DFT results

1. Cs2LaPu3O12 [C2/m]: r2SCAN shifted to the HSE06 gap n(0) 2.08, ion-clamped dielectric constant 4.31, RI at 589 nm 2.18, optical birefringence (λ → ∞) 0.079, birefringence value (Δn) at λ = 589 nm 0.124, photon energy at which the direct absorption coefficient reaches 1 μm⁻¹ 2.72 eV
2. Cl4 Pb1 Zn1 [I41/amd]: r2SCAN shifted to the HSE06 gap with spin–orbit coupling n(0) 1.93, ion-clamped dielectric constant 3.73, RI at 589 nm 2.00, optical birefringence (λ → ∞) 0.010, birefringence value (Δn) at λ = 589 nm 0.003, reciprocal dispersive power 19
3. As1 O6 Sc1 Zn2 [C2/c]: r2SCAN shifted to the HSE06 gap n(0) 1.94, ion-clamped dielectric constant 3.75, RI at 589 nm 1.97, optical birefringence (λ → ∞) 0.077, birefringence value (Δn) at λ = 589 nm 0.079, reciprocal dispersive power 35
4. Ba2Ag5BiS6 [C2/m]: r2SCAN shifted to the HSE06 gap n(0) 2.71, ion-clamped dielectric constant 7.32, RI at 589 nm 3.02, optical birefringence (λ → ∞) 0.178, birefringence value (Δn) at λ = 589 nm 0.316, photon energy at which the direct absorption coefficient reaches 1 μm⁻¹ 2.44 eV
5. As1 Fe1 Mg2 O6 [R3]: r2SCAN+U shifted to the HSE06 gap n(0) 1.97, ion-clamped dielectric constant 3.89, RI at 589 nm 2.03, optical birefringence (λ → ∞) 0.018, birefringence value (Δn) at λ = 589 nm 0.019, reciprocal dispersive power 22
6. Ba3 S7 V2 [P63]: r2SCAN+rVV10 shifted to the HSE06 gap n(0) 2.49, ion-clamped dielectric constant 6.22, RI at 589 nm 2.26, optical birefringence (λ → ∞) 0.427, birefringence value (Δn) at λ = 589 nm 1.503, photon energy at which the direct absorption coefficient reaches 1 μm⁻¹ 1.73 eV
7. Bi2 Fe1 Mg1 O6 [R3]: r2SCAN+U shifted to the HSE06 gap n(0) 2.63, ion-clamped dielectric constant 6.92, RI at 589 nm 2.53, optical birefringence (λ → ∞) 0.243, birefringence value (Δn) at λ = 589 nm 0.360, photon energy at which the direct absorption coefficient reaches 1 μm⁻¹ 1.21 eV
8. yttrium borate (YBO3) [Cmcm]: r2SCAN shifted to the HSE06 gap n(0) 1.78, ion-clamped dielectric constant 3.17, RI at 589 nm 1.80, optical birefringence (λ → ∞) 0.011, birefringence value (Δn) at λ = 589 nm 0.011, reciprocal dispersive power 66
9. At1 Cl2 Ti1 [Amm2]: r2SCAN+U+rVV10 shifted to the HSE06 gap n(0) 2.13, ion-clamped dielectric constant 4.55, RI at 589 nm 2.35, optical birefringence (λ → ∞) 0.167, birefringence value (Δn) at λ = 589 nm 0.257, photon energy at which the direct absorption coefficient reaches 1 μm⁻¹ 2.34 eV
10. Ba1 Ca1 Cr1 F7 [P21/c]: r2SCAN+U shifted to the HSE06 gap n(0) 1.52, ion-clamped dielectric constant 2.32, RI at 589 nm 1.53, optical birefringence (λ → ∞) 0.020, birefringence value (Δn) at λ = 589 nm 0.021, reciprocal dispersive power 83
11. Cu2 Er1 Ga1 O7 Sr2 [Ima2]: r2SCAN shifted to the HSE06 gap n(0) 2.10, ion-clamped dielectric constant 4.41, RI at 589 nm 2.22, optical birefringence (λ → ∞) 0.312, birefringence value (Δn) at λ = 589 nm 0.434, reciprocal dispersive power 10
12. Ba2 K3 O6 W1 [P-1]: r2SCAN+U shifted to the HSE06 gap n(0) 1.97, ion-clamped dielectric constant 3.88, RI at 589 nm 1.98, optical birefringence (λ → ∞) 0.082, birefringence value (Δn) at λ = 589 nm 0.185, photon energy at which the direct absorption coefficient reaches 1 μm⁻¹ 1.56 eV